Computed values

## amorphous InGaZnO4 with a low mass density of 4.75 g cm⁻³, Zn atom (bonded to 3 O; to 4 O without the defect; 2.28 Å from the defect) at an O vacancy (charge +2; the missing O was bonded to 1 In and 3 Zn; nearest metals In at 2.0 Å, Zn at 2.0 Å, Zn at 2.3 Å, Zn at 3.1 Å and Zn at 3.2 Å)
HSE06 on r2SCAN geometries results
remark: such values missed their lab check; a learned potential made the glass
QCC C_Q for Zn-67: 45.1 MHz

## indium zinc oxide (amorphous, 1 In per 5 Zn), Zn atom (bonded to 4 O at 1.91 to 2.13 Å), no defects, quench #1
r2SCAN with semicore states results
remark: such values missed their lab check; a learned potential made the glass
QCC C_Q for Zn-67: 28.1 MHz

## amorphous In-Ga-Zn oxide (In:Ga:Zn = 1:1:2), Zn atom (bonded to 4 O at 1.91 to 2.08 Å), defect-free, quenched sample 1
LAK on r2SCAN geometries results
remark: such values missed their lab check; a learned potential made the glass
QCC C_Q for Zn-67: 20.6 MHz

## amorphous In-Ga-Zn oxide (In:Ga:Zn = 1:1:4), Zn atom (with a share of the trapped electrons; neighbours O at 2.04, 2.11, 2.29 and 2.44 Å; nearest metal Ga at 2.44 Å; 5.19 Å from the defect) at an O vacancy holding one H (charge -1; as H on metal; the missing O was bonded to 2 Ga and 1 Zn; nearest metals Ga at 1.8 Å, Zn at 1.9 Å, Ga at 2.7 Å, Ga at 3.1 Å and Ga at 3.4 Å)
LAK on r2SCAN geometries results
remark: such values missed their lab check; a learned potential made the glass; it may ionize in a larger cell; metals trap two of the electrons, and in HSE06 such forms are almost never as stable as charge +1; the sign means little, as η is near 1
QCC C_Q for Zn-67: -17.4 MHz
EFG asymmetry parameter η: 0.85

## amorphous 1:3:6 indium-gallium-zinc oxide, Zn atom (bonded to 4 O; to 5 O without the defect; 2.50 Å from the defect) at an O vacancy (charge +2; the missing O was bonded to 1 Ga and 3 Zn; nearest metals Zn at 2.0 Å, Zn at 2.5 Å, Zn at 2.7 Å, Ga at 2.8 Å and Ga at 3.1 Å)
HSE06 on r2SCAN geometries results
remark: such values missed their lab check; a learned potential made the glass; includes a lasting rearrangement of the glass
QCC C_Q for Zn-67: 36.6 MHz

## amorphous 5:1:6 indium-gallium-zinc oxide, Zn atom (neighbours O at 1.97, 1.97, 1.98 and 2.11 Å; nearest metal Zn at 2.79 Å; 2.51 Å from the defect) at an O vacancy (charge +2; the missing O was bonded to 1 In and 3 Zn; nearest metals Zn at 1.8 Å, Zn at 2.4 Å, Zn at 2.5 Å, Zn at 2.9 Å and In at 3.2 Å)
HSE06 on r2SCAN geometries results
remark: such values missed their lab check; a learned potential made the glass
QCC C_Q for Zn-67: 21.1 MHz
EFG asymmetry parameter η: 0.68

## indium zinc oxide (amorphous, 2 In per 1 Zn), Zn atom (bonded to 4 O; 3.95 Å from the defect) at an O vacancy holding one H (charge +1; as H on metal; the missing O was bonded to 3 In and 1 Zn; nearest metals Zn at 2.2 Å, In at 2.2 Å, In at 2.3 Å, In at 2.3 Å and Zn at 3.4 Å)
r²SCAN results
remark: such values missed their lab check; a learned potential made the glass
QCC C_Q for Zn-67: -13.2 MHz
EFG asymmetry parameter η: 0.46

## gallium zinc oxide (amorphous, 1 Ga per 5 Zn), Zn atom (bonded to 4 O at 1.83 to 2.03 Å), no defects, quench #2
r²SCAN results
remark: such values missed their lab check; a learned potential made the glass; the sign means little, as η is near 1
QCC C_Q for Zn-67: -25.7 MHz
EFG asymmetry parameter η: 0.91

## amorphous 3:1:2 indium-gallium-zinc oxide, Zn atom (bonded to 4 O at 1.95 to 2.10 Å), no defects, quench #3
LAK on r2SCAN geometries results
remark: such values missed their lab check; a learned potential made the glass
QCC C_Q for Zn-67: 28.5 MHz

## indium zinc oxide (amorphous, 1 In per 3 Zn), Zn atom (bonded to 4 O; 3.90 Å from the defect) (the lower in coupling of 2 such) at an O vacancy holding one H (charge -1; as H on metal; the missing O was bonded to 1 In and 3 Zn; nearest metals Zn at 1.5 Å, Zn at 2.0 Å, Zn at 2.1 Å, In at 2.1 Å and In at 3.5 Å)
HSE06 on r2SCAN geometries results
remark: such values missed their lab check; a learned potential made the glass; it may ionize in a larger cell; metals trap two of the electrons, and in HSE06 such forms are almost never as stable as charge +1; the sign means little, as η is near 1
QCC C_Q for Zn-67: -19.7 MHz

## indium zinc oxide (amorphous, 1 In per 1 Zn), Zn atom (bonded to 4 O at 1.92 to 2.10 Å), no defects, quench #1
r²SCAN results
remark: such values missed their lab check; a learned potential made the glass
QCC C_Q for Zn-67: -19.9 MHz
EFG asymmetry parameter η: 0.47

## amorphous 4:2:3 indium-gallium-zinc oxide, Zn atom (bonded to 5 O at 2.01 to 2.33 Å), no defects, quench #3
r2SCAN with semicore states results
remark: such values missed their lab check; a learned potential made the glass
QCC C_Q for Zn-67: 37.2 MHz

## amorphous 5:1:3 indium-gallium-zinc oxide, Zn atom (with a share of the trapped electrons; neighbours O at 1.88, 1.92, 1.98 and 2.06 Å; nearest metal In at 2.99 Å; 2.23 Å from the defect) at an O vacancy (charge 0; the missing O was bonded to 3 In and 1 Zn; nearest metals In at 1.7 Å, In at 1.9 Å, Zn at 2.2 Å, In at 2.7 Å and In at 3.5 Å)
LAK on r2SCAN geometries results
remark: such values missed their lab check; a learned potential made the glass
QCC C_Q for Zn-67: 30.0 MHz
EFG asymmetry parameter η: 0.67

## amorphous 2:1:1 indium-gallium-zinc oxide, Zn atom (bonded to 4 O; 2.55 Å from the defect) at interstitial H (charge +1; as a hydroxyl; nearest metals Zn at 2.5 Å, In at 2.7 Å, In at 2.8 Å, In at 3.2 Å and In at 3.2 Å)
HSE06 on r2SCAN geometries results
remark: such values missed their lab check; a learned potential made the glass
QCC C_Q for Zn-67: 20.8 MHz

## gallium zinc oxide (amorphous, 1 Ga per 1 Zn), Zn atom (bonded to 4 O at 1.96 to 2.10 Å), no defects, quench #2
LAK on r2SCAN geometries results
remark: such values missed their lab check; a learned potential made the glass
QCC C_Q for Zn-67: 16.2 MHz

## amorphous 2:1:3 indium-gallium-zinc oxide, Zn atom (bonded to 5 O; 2.57 Å from the defect) at interstitial H (charge -1; as a hydroxyl; nearest metals Zn at 2.5 Å, Zn at 2.5 Å, Zn at 2.6 Å, In at 2.7 Å and In at 2.7 Å)
HSE06 on r2SCAN geometries results
remark: such values missed their lab check; a learned potential made the glass; metals trap two of the electrons, and in HSE06 such forms are almost never as stable as charge +1; includes a lasting rearrangement of the glass
QCC C_Q for Zn-67: -29.7 MHz